First-principles data

Sb substituting for Ir in IrO2 (space group P42/mnm) (1 in 8) was studied in GGA-PBE, where its lattice parameter a equals 4.574 Å, its c-axis lattice parameter equals 3.196 Å, its mean dopant-site bond length (CN = 6) equals 2.025 Å and its relative change in volume per atom equals 1.694 %.
Within GGA-PBEsol, a Li(Ag) center in AgMg2GaS4 (space group No. 31) (1 in 4) is found to have a lattice parameter a of 7.994 Å, a b of 6.741 Å, a c-axis lattice parameter of 6.426 Å, a mean dopant-site bond length (CN = 4) of 2.452 Å and a relative change in volume per atom of -0.574 %.
Within r²SCAN, Na2MgSe2 (space group Ibam) is found to have a lattice parameter a of 7.001 Å, a b of 11.38 Å and a c-axis lattice parameter of 6.321 Å.
Within r²SCAN, Sb substituting for Te in a sheet of CuTe (1 in 16) is found to have a lattice parameter a of 3.259 Å, a b of 3.963 Å, a distance between the outermost atomic planes of 3.925 Å, a mean dopant-site bond length (CN = 4) of 2.677 Å and a per-atom area change ΔA/A0 of -0.636 %.
O substituting for N (site 1 of 2) in Hf4CN3 (space group Cmmm) (1 in 12) was studied in GGA-PBEsol, where its lattice parameter a equals 6.394 Å, its b equals 9.047 Å, its c-axis lattice parameter equals 3.198 Å, its mean dopant-site bond length (CN = 6) equals 2.328 Å and its relative change in volume per atom equals 0.119 %.
Within r2SCAN+D3(BJ), HfZrS2Se2 (space group No. 164) is found to have a lattice parameter a of 3.705 Å and a c-axis lattice parameter of 12.04 Å.
MgZnTe2 (space group No. 160) was studied in GGA-PBEsol, where its lattice parameter a equals 4.407 Å and its c-axis lattice parameter equals 21.85 Å.
As measured, GaSe (R3m) has a = 3.755, c = 23.92 Å (γ). As measured, GaSe (phase not stated) has a density of 5.03 g/cm³ (298 K). 3R-gallium monoselenide was studied in PBE+D3(BJ), where its lattice parameter a equals 3.773 Å, its c-axis lattice parameter equals 23.77 Å, its crystallographic density Dx equals 5.056 g/cm^3, its mean nearest-neighbour distance equals 2.460 Å and its mean interlayer spacing ⟨d⟩ equals 7.922 Å.